DFT results

[PBE] RuFeCSe, sheet, on the lattice of RuFeCTe: net magnetization = 0.4 μB/atom
[RPBE] MnFeAuAl (F-43m, no. 216), lattice fixed to that of MnFeNiAl: net magnetization = 1.2 μB/atom